DFT results

Task: estimate the GW (G0W0 from r²SCAN) result for cubic lanthanum(III) oxide (start: r²SCAN).
Answer: theoretical band gap 5.5 eV
In experiments on La2O3 (C-form, Ia-3), the optical gap is 5.6 eV (film, onset of strong absorption, UV absorption edge).

Task: estimate the HSE06 result for BiSbSe$_{4}$ (Cm).
Answer: theoretical band gap 1.2 eV

Q: What does HSE06 give for Rb$_{6}$ZnTl$_{6}$Sn$_{6}$ (R-3)?
A: The theoretical band gap is 0.7 eV.

Q: What does HSE06 give for CsSbP$_{2}$O$_{7}$ (C2)?
A: The theoretical band gap is 5.8 eV.

Q: What does DD-RSH-CAM with spin-orbit coupling give for AgZn$_{2}$GaSe$_{4}$ (Pc)?
A: The theoretical band gap is 2.2 eV.

Q: What does r²SCAN+rVV10 give for CdAs$_{4}$ (P4$_{1}$2$_{1}$2)?
A: The theoretical band gap is 0.7 eV.

Q: What does HSE06 give for PtSnO$_{4}$ (P2/m)?
A: The theoretical band gap is 2.6 eV.

Q: What does HSE06+D3 give for CuZnAuSiTe$_{4}$ (I-4)?
A: The theoretical band gap is 1.3 eV.